r²SCAN gives Na4K2I5Cl in C2/m (+1.2% shear strain between [010] and [001]) (remark: doubtful: the cell may not be fully relaxed) an E_strained − E_unstrained of 0.169 meV/atom.
SevenNet-0 (machine-learned potential) gives ordered GeSe0.5Te0.5 in Cm a VRH shear modulus G of 12.97 GPa, a VRH-averaged elastic modulus E of 33.24 GPa, a νH of 0.282, a polycrystalline longitudinal sound velocity of 2.789 km/s, a S-wave velocity of the polycrystalline material of 1.538 km/s and an elastic Debye temperature θD of 170.8 K.